Computed values

formula, symmetry, system, functional, result
Ca2Sr2Sb2S, "I4/mmm, no. 139", "[001], [110] shear strain component = +4.5%", HSE06, average nearest-neighbor distance 2.923 Å; shortest Ca–X distance (X in the first shell) 2.595 Å; longest Ca–neighbour distance in the first coordination sphere 2.595 Å
AlCuCoRu, "P4mm, no. 99", "[001], [110] shear strain component = +6.75%", PBEsol, average nearest-neighbor distance 2.395 Å; shortest Al–X distance (X in the first shell) 2.384 Å; longest Al–neighbour distance in the first coordination sphere 3.006 Å
PdF2-type CoF2, -, noncoplanar tetrahedral spin state, PBEsol, average nearest-neighbor distance 2.030 Å
W5Mo4Fe, P4/mmm, on the lattice of Nb5Mo4Fe, PBEsol, average nearest-neighbor distance 2.733 Å; average first-shell bond length around the W site 2.833 Å